Q: What does DFT-r2SCAN give for a pair made of Si on the Ga site and Zn on the Ga site in GaN (gallium nitride) (charge 0, C1 symmetry, local vibrational mode: the 6th highest of 8, in a phonon gap)?
A: The angle of the motion from the c axis (for the defect's Si) is 76 degrees.